{"formula": "Yb2CdSb2", "sg": "Cmc21", "xc": "r2SCAN+rVV10", "plasma frequency [eV]": 1.08, "rms Fermi velocity [×10⁵ m/s]": 2.46, "resistivity times mean free path [×10⁻¹⁶ Ω m²]": 125, "lowest plasma frequency [eV]": 0.76, "highest plasma frequency [eV]": 1.52, "resistivity times mean free path along best axis [×10⁻¹⁶ Ω m²]": 80.1}
{"formula": "orthorhombic Sc4SiS2", "sg": "Cmcm, No. 63", "xc": "r2SCAN", "plasma frequency [eV]": 2.38, "rms Fermi velocity [×10⁵ m/s]": 2.53, "resistivity times mean free path [×10⁻¹⁶ Ω m²]": 23.6, "lowest plasma frequency [eV]": 1.95, "highest plasma frequency [eV]": 2.71, "resistivity times mean free path along best axis [×10⁻¹⁶ Ω m²]": 18.6}
{"formula": "tetragonal ordered Ba3Mg0.5Zn0.5", "sg": "I4/mmm, No. 139", "xc": "r2SCAN", "plasma frequency [eV]": 1.59, "rms Fermi velocity [×10⁵ m/s]": 2.51, "resistivity times mean free path [×10⁻¹⁶ Ω m²]": 52.5, "lowest plasma frequency [eV]": 1.33, "highest plasma frequency [eV]": 1.71, "resistivity times mean free path along best axis [×10⁻¹⁶ Ω m²]": 44.6}
{"formula": "hexagonal La6ZnSn2", "sg": "P-62m, No. 189", "xc": "r2SCAN", "plasma frequency [eV]": 2.14, "rms Fermi velocity [×10⁵ m/s]": 2.77, "resistivity times mean free path [×10⁻¹⁶ Ω m²]": 32.7, "lowest plasma frequency [eV]": 1.71, "highest plasma frequency [eV]": 2.82, "resistivity times mean free path along best axis [×10⁻¹⁶ Ω m²]": 22.1}
{"formula": "tetragonal Ba2Pt4AuAs3", "sg": "P-4m2, No. 115", "xc": "r2SCAN", "plasma frequency [eV]": 3.89, "rms Fermi velocity [×10⁵ m/s]": 5.37, "resistivity times mean free path [×10⁻¹⁶ Ω m²]": 17.8, "lowest plasma frequency [eV]": 2.60, "highest plasma frequency [eV]": 4.40, "resistivity times mean free path along best axis [×10⁻¹⁶ Ω m²]": 14.0}
{"formula": "orthorhombic FeOTe", "sg": "Pmma, No. 51", "xc": "r2SCAN+rVV10", "plasma frequency [eV]": 4.47, "rms Fermi velocity [×10⁵ m/s]": 4.52, "resistivity times mean free path [×10⁻¹⁶ Ω m²]": 15.1, "highest plasma frequency [eV]": 6.28, "resistivity times mean free path along best axis [×10⁻¹⁶ Ω m²]": 7.14}
{"formula": "tetragonal ScNbRu2", "sg": "P4/mmm, No. 123", "xc": "r2SCAN", "plasma frequency [eV]": 4.84, "rms Fermi velocity [×10⁵ m/s]": 7.57, "resistivity times mean free path [×10⁻¹⁶ Ω m²]": 16.3, "lowest plasma frequency [eV]": 4.68, "highest plasma frequency [eV]": 5.14, "resistivity times mean free path along best axis [×10⁻¹⁶ Ω m²]": 14.6}
{"formula": "monoclinic AuZn8Ga2", "sg": "C2/m, No. 12", "xc": "r2SCAN", "plasma frequency [eV]": 6.15, "rms Fermi velocity [×10⁵ m/s]": 9.90, "resistivity times mean free path [×10⁻¹⁶ Ω m²]": 13.7, "lowest plasma frequency [eV]": 4.73, "highest plasma frequency [eV]": 7.59, "resistivity times mean free path along best axis [×10⁻¹⁶ Ω m²]": 9.48}
{"formula": "orthorhombic La3AgGa", "sg": "Cmcm, No. 63", "xc": "r2SCAN", "plasma frequency [eV]": 2.72, "rms Fermi velocity [×10⁵ m/s]": 3.10, "resistivity times mean free path [×10⁻¹⁶ Ω m²]": 22.8, "lowest plasma frequency [eV]": 1.70, "highest plasma frequency [eV]": 3.16, "resistivity times mean free path along best axis [×10⁻¹⁶ Ω m²]": 17.6}
{"formula": "Y2Ag3MgSe6", "sg": "C2/m", "xc": "r2SCAN", "plasma frequency [eV]": 2.09, "rms Fermi velocity [×10⁵ m/s]": 3.47, "resistivity times mean free path [×10⁻¹⁶ Ω m²]": 42.1, "lowest plasma frequency [eV]": 0.86, "highest plasma frequency [eV]": 2.84, "resistivity times mean free path along best axis [×10⁻¹⁶ Ω m²]": 25.6}
{"formula": "tI32-BaGe3", "xc": "r2SCAN", "plasma frequency [eV]": 4.50, "rms Fermi velocity [×10⁵ m/s]": 7.08, "resistivity times mean free path [×10⁻¹⁶ Ω m²]": 19.1, "lowest plasma frequency [eV]": 2.01, "highest plasma frequency [eV]": 5.33, "resistivity times mean free path along best axis [×10⁻¹⁶ Ω m²]": 14.3}
{"formula": "Fe2Pd7Pt2", "sg": "P-1", "xc": "r2SCAN", "plasma frequency [eV]": 4.31, "rms Fermi velocity [×10⁵ m/s]": 4.12, "resistivity times mean free path [×10⁻¹⁶ Ω m²]": 14.5, "lowest plasma frequency [eV]": 4.15, "highest plasma frequency [eV]": 4.54, "resistivity times mean free path along best axis [×10⁻¹⁶ Ω m²]": 13.3}
{"formula": "SrLaRh", "sg": "R-3m", "xc": "r2SCAN+rVV10", "plasma frequency [eV]": 2.46, "rms Fermi velocity [×10⁵ m/s]": 4.22, "resistivity times mean free path [×10⁻¹⁶ Ω m²]": 36.4, "lowest plasma frequency [eV]": 2.40, "highest plasma frequency [eV]": 2.57, "resistivity times mean free path along best axis [×10⁻¹⁶ Ω m²]": 33.8}
{"formula": "MgZr2Se4", "sg": "P2/m", "xc": "r2SCAN", "plasma frequency [eV]": 3.36, "rms Fermi velocity [×10⁵ m/s]": 5.00, "resistivity times mean free path [×10⁻¹⁶ Ω m²]": 23.3, "lowest plasma frequency [eV]": 1.26, "highest plasma frequency [eV]": 4.48, "resistivity times mean free path along best axis [×10⁻¹⁶ Ω m²]": 13.9}
{"formula": "orthorhombic Co2ZnGe2", "sg": "Pmma, No. 51", "xc": "r2SCAN", "plasma frequency [eV]": 3.20, "rms Fermi velocity [×10⁵ m/s]": 4.02, "resistivity times mean free path [×10⁻¹⁶ Ω m²]": 20.7, "lowest plasma frequency [eV]": 2.65, "highest plasma frequency [eV]": 4.03, "resistivity times mean free path along best axis [×10⁻¹⁶ Ω m²]": 14.5}
{"formula": "tetragonal SrTiPt", "sg": "P4/nmm, No. 129", "xc": "r2SCAN", "plasma frequency [eV]": 3.36, "rms Fermi velocity [×10⁵ m/s]": 3.63, "resistivity times mean free path [×10⁻¹⁶ Ω m²]": 16.8, "lowest plasma frequency [eV]": 1.43, "highest plasma frequency [eV]": 3.99, "resistivity times mean free path along best axis [×10⁻¹⁶ Ω m²]": 11.9}
{"formula": "tetragonal Zr4Si3Sb5", "sg": "P-4m2, No. 115", "xc": "r2SCAN", "plasma frequency [eV]": 3.78, "rms Fermi velocity [×10⁵ m/s]": 6.45, "resistivity times mean free path [×10⁻¹⁶ Ω m²]": 22.8, "lowest plasma frequency [eV]": 1.78, "highest plasma frequency [eV]": 4.45, "resistivity times mean free path along best axis [×10⁻¹⁶ Ω m²]": 16.6}
{"formula": "orthorhombic CuSb2", "sg": "Pnnm, No. 58", "xc": "r2SCAN", "plasma frequency [eV]": 6.18, "rms Fermi velocity [×10⁵ m/s]": 8.80, "resistivity times mean free path [×10⁻¹⁶ Ω m²]": 11.8, "lowest plasma frequency [eV]": 5.66, "highest plasma frequency [eV]": 6.72, "resistivity times mean free path along best axis [×10⁻¹⁶ Ω m²]": 9.98}
{"formula": "hexagonal ordered W0.5Mo0.5NiP2", "sg": "P-6m2, No. 187", "xc": "r2SCAN", "plasma frequency [eV]": 3.45, "rms Fermi velocity [×10⁵ m/s]": 4.99, "resistivity times mean free path [×10⁻¹⁶ Ω m²]": 21.1, "lowest plasma frequency [eV]": 3.38, "highest plasma frequency [eV]": 3.59, "resistivity times mean free path along best axis [×10⁻¹⁶ Ω m²]": 20.5}
{"formula": "rhombohedral Li3Tl2", "sg": "R-3m, No. 166", "xc": "r2SCAN", "plasma frequency [eV]": 5.51, "rms Fermi velocity [×10⁵ m/s]": 10.0, "resistivity times mean free path [×10⁻¹⁶ Ω m²]": 16.6, "lowest plasma frequency [eV]": 4.49, "highest plasma frequency [eV]": 5.95, "resistivity times mean free path along best axis [×10⁻¹⁶ Ω m²]": 14.5}
{"formula": "tetragonal Zr12Zn3Al", "sg": "P4/mmm, No. 123", "xc": "r2SCAN", "plasma frequency [eV]": 3.15, "rms Fermi velocity [×10⁵ m/s]": 3.06, "resistivity times mean free path [×10⁻¹⁶ Ω m²]": 16.3, "lowest plasma frequency [eV]": 3.11, "highest plasma frequency [eV]": 3.23, "resistivity times mean free path along best axis [×10⁻¹⁶ Ω m²]": 16.1}
{"formula": "Sc4RhPt2Ag", "sg": "R-3m", "xc": "r2SCAN", "plasma frequency [eV]": 4.80, "rms Fermi velocity [×10⁵ m/s]": 5.84, "resistivity times mean free path [×10⁻¹⁶ Ω m²]": 13.0, "lowest plasma frequency [eV]": 4.61, "highest plasma frequency [eV]": 4.89, "resistivity times mean free path along best axis [×10⁻¹⁶ Ω m²]": 12.7}
{"formula": "rhombohedral Pd7P3", "sg": "R-3, No. 148", "xc": "r2SCAN", "plasma frequency [eV]": 2.92, "rms Fermi velocity [×10⁵ m/s]": 3.70, "resistivity times mean free path [×10⁻¹⁶ Ω m²]": 23.1, "lowest plasma frequency [eV]": 2.87, "highest plasma frequency [eV]": 3.01, "resistivity times mean free path along best axis [×10⁻¹⁶ Ω m²]": 21.8}
{"formula": "Sc2Ru4Al3", "sg": "P-3m1", "xc": "r2SCAN", "plasma frequency [eV]": 2.75, "rms Fermi velocity [×10⁵ m/s]": 3.16, "resistivity times mean free path [×10⁻¹⁶ Ω m²]": 22.6, "lowest plasma frequency [eV]": 2.74, "highest plasma frequency [eV]": 2.76, "resistivity times mean free path along best axis [×10⁻¹⁶ Ω m²]": 22.2}